First-principles data

crystal & space group & case & functional & remark & result \\
\hline
formation of the ion–neutral complex NO₃⁺ from HNO₃ by electron impact in the gas phase (other products: H + 2e⁻) & - & parent molecule: nitric acid & r2SCAN-D4//ωB97X-D3(BJ) & - & thermodynamic threshold (T = 0 K) 15.86 eV \\
(101) surface of α-cristobalite SiO₂ with 4.9 Q³ silanols/nm² & - & band of the symmetric C-H stretch of CH3 bonded to N (2 modes per cell) at the reacting site after the step O-H* + Mo(NtBu)2(NMe2)2 → O-Mo(NtBu)2(NMe2)* + HNMe2, in-plane cell area of 1.6 nm² & r2SCAN+rVV10 & the product may have lower forms & avg. bond length (stretching bonds) 1.099 Å; Cartesian harmonic force constant k coupling the two atoms along their bond 28.2 eV/Å² \\
amorphous In-Ga-Zn oxide (In:Ga:Zn = 2:1:2) & - & O atom (bonded to 2 In and 1 Zn; to 2 In and 2 Zn without the defect; 2.90 Å from the defect) at interstitial H (charge -1; as H on metal; nearest metals Zn at 1.5 Å, Zn at 1.9 Å, Zn at 2.3 Å, In at 2.7 Å and Zn at 3.3 Å) & r2SCAN & not checked against measurements; a learned potential made the glass; usually not the lowest form at this charge; includes a lasting rearrangement of the glass; without the cell's charged background, about 0.2 eV higher per unit of positive charge; with the core hole its sign may differ & initial-state ΔBE(O 1s) vs. the O mean in the defect-free film -0.41 eV; defect-induced initial-state shift in the O 1s binding energy of the same atom -0.37 eV \\
anatase TiO2 with 5 Sn for Ti in 8 formula units & - & one quasi-random cell, stress-free, space group P2, the ideal anatase cell's axes a ≤ b, single domain at 0 K and fixed strain & LDA & the same calculation in r2SCAN+rVV10 missed its lab check & large-signal permittivity along b over ±1 MV/cm 15.5; induced polarization ΔP along b at E = 1 MV/cm 1.28 μC cm⁻²; stored energy density at 1 MV/cm along the b axis 0.64 J/cm³ \\
polar Pca2₁ phase of ZrO₂ with 6.25 cat.% Zn and compensating vacancies on 3.12% of O sites & - & zero external stress, random alloy modelled by one Zr₃₀Zn₂O₆₂ SQS & r2SCAN+rVV10 & not checked against measurements & a 5.244 Å; lattice constant b 5.065 Å; cell parameter c 5.098 Å \\
rock-salt scandium monoselenide & Fm-3m, #225 & - & r2SCAN + Boltzmann transport with electron-phonon scattering & this method missed its lab check on Hall coefficients for a constant mean free path; the lattice has imaginary phonons at 295 K in one or more functionals; the mean free path is too short for Boltzmann transport to be reliable; the phonons aren't converged & ordinary Hall effect (OHE) coefficient at 295 K (weak field, negative for electrons) -1.17 ×10⁻¹⁰ m³/C; Hall mobility limited by electron-phonon scattering at T = 295 K 1.7 cm2/V·s \\
the gas-phase reaction SnMe3(SiH3) → SnMe2(SiH3) + Me & - & - & a collision-limit estimate on PBE0-D3(BJ) & not checked against measurements & log₁₀ of the upper-bound high-pressure-limit rate coefficient in s⁻¹ at 200 °C -11.8; log₁₀ of the upper-bound high-pressure-limit rate coefficient in s⁻¹ at 300 °C -6.5; log₁₀ of the upper-bound high-pressure-limit rate coefficient in s⁻¹ at 400 °C -2.7 \\
CH₃C(O)NCH(ads) on Ir(111) & - & - & r2SCAN+rVV10//rev-vdW-DF2 & the same calculation in rev-vdW-DF2 missed its lab check & reaction energy of formation from gaseous CH₄, NH₃, H₂O and H₂ 3.34 eV \\
yttrium- and scandium-doped Pca2_1 Hf₀.₅Zr₀.₅O₂ with the two dopants on 6.25% and 6.25% of the cation sites respectively and 3.12% of the O sites vacant for charge compensation & - & fully relaxed, one Hf₁₄Zr₁₄Y₂Sc₂O₆₂ special quasirandom structure (SQS), single-domain, x_1 along the long axis and x_3 along P, with P referenced to fluorite & HSE06 & not checked against measurements; the polar phase is strongly distorted; functionals disagree widely & piezoelectric constant e33 1.82 C/m2 \\
reaction Ir(CH2CHCH2)3(g) → Ir(s) + 21/4 C(s) + 15/4 CH4(g) & - & - & optB88-vdW//rev-vdW-DF2 & this method missed its lab check, putting depositions too far uphill & reaction energy (electronic) -5.63 eV; Gibbs free energy of reaction at 200 °C and 1 bar partial pressure of each gas -7.36 eV; Gibbs free energy of reaction at 300 °C and 1 bar partial pressure of each gas -7.69 eV; Gibbs free energy of reaction at 400 °C and 1 bar partial pressure of each gas -8.00 eV \\
CH₂CCH₂(ads) on Ru(10-11) & - & - & r2SCAN+rVV10//rev-vdW-DF2 & the same calculation in rev-vdW-DF2 missed its lab check & E_ads (negative if bound) -3.27 eV; formation energy ΔE_f with respect to gaseous CH₄ and H₂ 1.93 eV \\
C₂H₅_ads → CH₃CH_ads + H_ads on silicon-terminated CoSi₂(111) & - & - & rev-vdW-DF2 & - & transition-state C–H bond length for the bond being broken 1.73 Å; TS imaginary mode frequency with a frozen slab (absolute value) 626 cm-1; net charge on the adsorbate at the saddle point (Bader partitioning) -0.88 e; zero-point energy correction to the forward activation energy -0.14 eV \\
zirconium diboride & P6/mmm, #191 & structure type AlB₂, shear plane (10-10), shear direction [-12-10], other σ_ij = 0 & RPBE & the same calculation in r2SCAN missed its lab check & ideal shear strength (first maximum of the true stress) 35.2 GPa \\
formation of PtF₅ and SiH₃F from PtF₆ and SiH₃ via gas-phase abstraction & - & - & r2SCAN-D4 on a saddle from the learned potential OrbMol-v2 & not checked against measurements; DFT didn't confirm this saddle; strong spin-orbit coupling is left out & doublet transition-state energy without ZPE, relative to the free reactants -388.0 kJ mol⁻¹ \\
rutile-type TiO₂ with 2 La and 1 W substituted on the Ti sublattice per 8-formula-unit cell & - & stress-free P1 cell, most stable atomic arrangement found, axes from the ideal rutile unit cell (a ≤ b) & PBEsol & the same calculation in PBEsol on the r2SCAN+rVV10 structure missed its lab check; the rutile cell is partly reconstructed & aa component of the electronic dielectric tensor 5.02; electronic dielectric constant ε_∞ along b 4.91; high-frequency dielectric constant along c 5.25 \\
the gas-phase reaction In(OEt)3 + H2O → In(OH)(OEt)2 + EtOH & - & - & ωB97M-V//PBE0-D3(BJ) & not checked against measurements; the saddle lies below the separated products; the reactants first form a complex; the barrier from the reactants' complex may be much higher & enthalpy of activation, ΔH‡, at T = 298 K for a single step, with separated reactants as the zero of enthalpy -54.5 kJ mol⁻¹; Gibbs free energy of activation at 298 K and 1 bar (one step, relative to separated reactants) -7 kJ mol⁻¹; Gibbs free energy of activation at 500 K and 1 bar (one step, relative to separated reactants) 25 kJ mol⁻¹; Gibbs free energy of activation at 700 K and 1 bar (one step, relative to separated reactants) 57 kJ mol⁻¹ \\
osmium & P6₃/mmc, #194 & W solute & RPBE on r2SCAN geometries & the same calculation in r2SCAN missed its lab check on differences between solutes & Q_vac (equilibrium, from the most stable site) 6.07 eV \\
polar orthorhombic (Pca21) Hf0.5Zr0.5O2 with Ge on 6.25% of the cation sites & - & (001) film at +1% biaxial strain, one quasi-random Hf15Zr15Ge2O64 cell & r2SCAN & not checked against measurements & mean static relative permittivity at constant strain 27.3; static dielectric constant perpendicular to the film plane at constant strain 29.7; average high-frequency dielectric constant ε_∞ 4.80; κ along the long axis a (static, fixed strain) 20.2; strain-clamped static dielectric constant ε_bb 31.9; low-frequency dielectric constant along [001], the polar axis, at constant strain 29.7 \\
bare (110) face of tungsten & - & reaction SiH3(nBu) → C4H11Si* + H* (by C-H scission; SiH3(nBu) = butylsilane), lateral cell area 1.13 nm², under 10 Pa of gas & transition-state theory on r2SCAN+rVV10 & this method missed its lab check on sticking probabilities; a lower path may exist; assumes that the H is carried off; with estimated vibrations & lg(r_net / s⁻¹) per site, competing pathways excluded, T = 150 °C 4.0; lg(r_net / s⁻¹) per site, competing pathways excluded, T = 250 °C 4.4; lg(r_net / s⁻¹) per site, competing pathways excluded, T = 350 °C 4.4; lg(r_net / s⁻¹) per site, competing pathways excluded, T = 450 °C 4.3 \\
reaction [MoO₂(O₂)₂]²⁻ + H₂O₂ ⇌ [MoO(O₂)₃]²⁻ + H₂O in aqueous solution & - & ligand, in any protonation state: peroxide & ωB97M-V/SMD//B3LYP-D4 with 12 explicit outer waters & not checked against measurements, and ωB97M-V/SMD's mean absolute error on binding constants is 1.8 log units & common logarithm of the reaction equilibrium constant at 25 °C 1.7; standard free energy of reaction (ΔG°_r, 25 °C) -9.8 kJ mol⁻¹ \\
one Al atom on free-standing monolayer 1H-TaS2 with O in place of one S of the upper face & - & where it lands from below & rev-vdW-DF2 & - & q_Bader(Al) 1.49 e; Hirshfeld spin population of Al, N↑ − N↓ 0.57 μ_B; total magnetic moment 1.04 μ_B; shortest aluminum–sulfur distance 2.35 Å; shortest aluminum–tantalum distance 3.00 Å \\
gaseous SeFCl & - & - & PBE0-D3(BJ) & - & r(Se-F) between the central atom and the ligand 1.743 Å; r(Se-Cl) between the central atom and the ligand 2.130 Å; intrinsic atomic orbital charge on the central Se 0.65 e; q(Se) of the central atom from Bader analysis 0.93 e \\
reaction Al(dmap)(CH3)* → Al(dmap)* + CH3* on Ni(111) & - & dmap: 1-dimethylamino-2-propoxide & rev-vdW-DF2 & - & transition-state Al–C bond length for the bond being broken 2.44 Å; TS imaginary mode frequency with a frozen slab (absolute value) 80 cm-1; net charge on the adsorbate at the saddle point (Bader partitioning) 0.83 e; zero-point energy correction to the forward activation energy -0.04 eV \\
(111)-oriented fcc Ag/fcc Cu bimetallic interface & - & layers listed bottom to top, 3:4 commensurate supercell, up to 0.3% strain, close-packed directions misaligned by 30° between successive crystals & LAK + Landauer transport & the same calculation in r2SCAN missed its lab check; an idealized interface & specific resistance (resistance × area) 0.262 fΩ m²; average electron reflection coefficient, incident from the bottom Ag 10.7 %; electron reflection coefficient R (mean), top Cu side incidence 29.9 %; Landauer conductance divided by cross-sectional area 0.7774 ×10¹⁵ S/m² \\